Simulation summary

surface reaction SiHI2_ad → SiI2_ad + H_ad on Si-terminated Mo3Si(110) in the presence of 4.4 coadsorbed Cl per nm², 1.35 nm² surface supercell by rev-vdW-DF2 (remark: this method missed its lab check on clean surfaces' barriers; the clean surface's value is doubtful) -> change in apparent activation energy relative to the clean surface, both measured from the gas phase -0.30 eV
reaction Ni(Me-amd)2* → Ni(Me-amd)* + Me-amd* on Al/Ni-terminated NiAl(110) precovered with 7.3 CH3 per nm², 1.64 nm² cell, Me-amd: N,N'-dimethylacetamidinate by RPBE//rev-vdW-DF2 (remark: it binds differently on the clean surface; the top lies below the separated reactants or products) -> change in apparent activation energy relative to the clean surface, both measured from the gas phase 2.97 eV
reaction AlH3(N(CH3)3)* → AlH2(N(CH3)3)* + H* on Ru(0001) precovered with 2.5 acac per nm², 1.59 nm² cell, acac: acetylacetonate by r²SCAN+rVV10//rev-vdW-DF2 (remark: the same calculation in rev-vdW-DF2 missed its lab check on clean surfaces' barriers; the clean surface's cell may differ in width) -> change in apparent activation energy relative to the clean surface, both measured from the gas phase 1.27 eV
reaction MoH2(EtCp)2* + O* → MoH2(cyclo[C(CHCH3)CHCHCHCH])(EtCp)* + OH* on Mo(110) precovered with 9.1 O per nm², 1.75 nm² surface supercell by r²SCAN+rVV10//rev-vdW-DF2 (remark: the same calculation in rev-vdW-DF2 missed its lab check on clean surfaces' barriers; the clean surface's cell may differ in width) -> change in apparent activation energy relative to the clean surface, both measured from the gas phase 1.63 eV